Computed values

[r2SCAN on r2SCAN+rVV10 geometries] a free-standing (101) film of 8 cation layers cut from polar orthorhombic (Pca21) Hf0.5Zr0.5O2, polar axis c, Hf and Zr in alternate planes, with 4 H2O taken up on each face per 37 Å² cell (remark: not checked against measurements; includes the effect of the field from its faces' net charge; it may have no barrier to the lower form; only metastable): slab energy in excess of the bulk crystal and free H2O at 0 K, divided by the total area of both surfaces = -0.350 J/m², E_form from bulk monoclinic P21/c and free molecular H2O at 0 K = -45.8 meV per cation
[LDA on r2SCAN+rVV10 geometries] Pbcn ZrO2 (010) slab in vacuum (2 cation layers), clean slab, indexed to a 5.0 × 5.6 × 5.2 Å bulk cell (remark: not checked against measurements; the Pbcn crystal isn't quite a minimum; the film left that phase as it relaxed, and what it became depends on the search): surface excess energy per unit area relative to the parent crystal, averaged over both sides = 1.360 J/m², energy with respect to the bulk monoclinic (P21/c) phase = 1304.3 meV per cation, size of the vacuum-level shift from one face to the other = 0.00 eV
[r2SCAN on r2SCAN+rVV10 geometries] freestanding HfO2 membrane with (011) faces and 5 cation layers, derived from the polar oIII polymorph (Pca2_1), bulk P ∥ c, clean slab (remark: not checked against measurements; includes the effect of the field from its faces' net charge): surface excess energy per unit area relative to the parent crystal, averaged over both sides = 1.891 J/m², energy with respect to the bulk monoclinic (P21/c) phase = 938.2 meV per cation
[r2SCAN+rVV10] free-standing (0001) film of 4 cation layers cut from hexagonal (P-3m1) La2O3, 7 H2O adsorbed per side per 53 Å², (2×2) surface unit cell, indices of the 3.9 × 3.9 × 6.1 Å bulk cell (remark: not checked against measurements; the film left that phase as it relaxed, and what it became depends on the search; the phase may yet survive in DFT): slab energy in excess of the bulk crystal and free H2O at 0 K, divided by the total area of both surfaces = -1.543 J/m², energy relative to the bulk hexagonal (P-3m1) phase and free H2O at 0 K = -643.2 meV per cation